DFT results

At the r2SCAN+rVV10 level, the reaction SiCl2(g) + Cl* → SiCl3* (insertion in a surface bond) at a surface Si atom on Cl-covered Si(110) (1.25 nm² cell) (remark: includes the strain of a crowded layer) shows a r(Si-Si), bond formed, in the product geometry of 2.56 Å and a Si-Cl bond length of the newly formed bond in the product of 2.04 Å.
At the r2SCAN+rVV10 level, the reaction SiCl3CH3(g) → SiCl2CH3* + Cl* (dissociative adsorption) at two neighbouring atoms of a step's edge (bare Si and bare Si) on H-precovered 4H-SiC(000-1) surface with bilayer steps, bare only where the reaction needs open sites (cell cross-section 2.62 nm² parallel to the surface) shows a r(Si-Si), bond formed, in the product geometry of 2.47 Å and a Cl-Si bond length of the newly formed bond in the product of 2.11 Å.
According to r2SCAN+rVV10, the reaction SiCl2(g) + Cl* → SiCl3* (insertion in a surface bond) at a surface Si atom on strained Si0.75Ge0.25(001)-(2×1):Cl, lattice-matched in plane to Si (strain −1.0%) (cell cross-section 2.36 nm² parallel to the surface) (remark: one random arrangement of the alloy) has a r(Si-Si), bond formed, in the product geometry of 2.36 Å and a Si-Cl bond length of the newly formed bond in the product of 2.02 Å.
At the r2SCAN+rVV10 level, the reaction Si3H8(g) → Si2H5* + SiH3* (dissociative adsorption; Si2H5 goes to the Si atom and SiH3 to the Ge atom) at neighbouring atoms of two dimers in one row (bare Si and bare Ge) on otherwise H-covered Si(001)-2×1 (2.36 nm² cell) shows a r(Si-Si), bond formed, in the product geometry of 2.36 Å and a Si-Ge bond length of the newly formed bond in the product of 2.37 Å.
At the r2SCAN+rVV10 level, the reaction SiHCl3(g) → SiHCl2* + Cl* (dissociative adsorption) at the two atoms of one dimer (bare Si and bare Si) on H-terminated Si(001)-(2×1) apart from the reaction site, with one Sn atom in the nearest equivalent top-layer site not bonded to the reaction site (cell cross-section 2.36 nm² parallel to the surface) shows a r(Si-Si), bond formed, in the product geometry of 2.33 Å and a Cl-Si bond length of the newly formed bond in the product of 2.08 Å.
At the r2SCAN+rVV10 level, the reaction SiH3CH3(g) → SiH2CH3* + H* (dissociative adsorption) at the two atoms of one dimer (bare Si and bare Si) on clean Si(001)-2×1, with one Sb atom just under the site (2.36 nm² cell) shows a r(Si-Si), bond formed, in the product geometry of 2.34 Å and a H-Si bond length of the newly formed bond in the product of 1.49 Å.